Simulation summary

formula, symmetry, system, functional, result
Nb₄Ta₂C₃N₃, P3̄m1, -, r2SCAN, lattice constant a 3.147 Å; lattice constant c 15.46 Å
RhCuSiS₄, Imma, "Pb substituting for Rh (Pb_{Rh}), 1 in 4", r2SCAN, lattice constant a 6.911 Å; lattice constant b 7.115 Å; lattice constant c 9.845 Å; mean distance from the doped site to its 6 nearest neighbours 2.693 Å; change in volume per atom 4.790 %
Ba2BiNbO6, C2/m, -, HSE06, lattice constant a 10.43 Å; lattice constant b 6.032 Å; lattice constant c 6.087 Å; density 7.142 g/cm³; mean distance to the nearest neighbour 2.164 Å; β of the conventional cell 125.2 °
ThNa₂Rb₂O₄, C2/m, "Ba substituting for Na (Ba_{Na}), 1 in 6", r2SCAN, lattice constant a 13.36 Å; lattice constant b 3.740 Å; lattice constant c 9.263 Å; mean distance from the doped site to its 4 nearest neighbours 2.518 Å; change in volume per atom 5.959 %
half-Heusler TiPtGe, F-43m, "Ta substituting for Ge, 1 in 8", r2SCAN, lattice constant a 5.990 Å; mean distance from the doped site to its 4 nearest neighbours 2.554 Å; change in volume per atom 2.194 %
AuZr, P4/nmm, "In substituting for Au (In_{Au}), 1 in 16", r2SCAN, lattice constant a 3.548 Å; lattice constant c 6.378 Å; mean distance from the doped site to its 14 nearest neighbours 3.165 Å; change in volume per atom 0.768 %
Al₄AuPt₃Y₂, P4̄m2, "Ni substituting for Pt (Ni_{Pt}) (4-fold site), 1 in 12", r2SCAN, lattice constant a 4.214 Å; lattice constant c 10.42 Å; mean distance from the doped site to its 4 nearest neighbours 2.469 Å; change in volume per atom -0.613 %
rock-salt MgO, -, "Ag substituting for Mg (Ag_{Mg}), 1 in 16", r2SCAN, lattice constant a 4.234 Å; mean distance from the doped site to its 6 nearest neighbours 2.233 Å; change in volume per atom 2.801 %
WTa₂Ge₃Si₃, C2, "Hf substituting for Ta (Hf_{Ta}), 1 in 6", r2SCAN, lattice constant a 4.824 Å; lattice constant b 8.449 Å; lattice constant c 6.633 Å; mean distance from the doped site to its 10 nearest neighbours 2.759 Å; change in volume per atom 1.046 %
SrWGaO5, C2/c, "Nb substituting for W, 1 in 4", r2SCAN, lattice constant a 6.888 Å; lattice constant b 9.173 Å; lattice constant c 7.471 Å; mean distance from the doped site to its 6 nearest neighbours 1.997 Å; change in volume per atom 0.652 %
Zr2IrPtSi2, Pmn21, -, r2SCAN, lattice constant a 3.921 Å; lattice constant b 6.612 Å; lattice constant c 7.484 Å
Ni₈Co₃, C2/m, -, r2SCAN, lattice constant a 7.869 Å; lattice constant b 3.467 Å; lattice constant c 8.799 Å; β of the conventional cell 104.3 °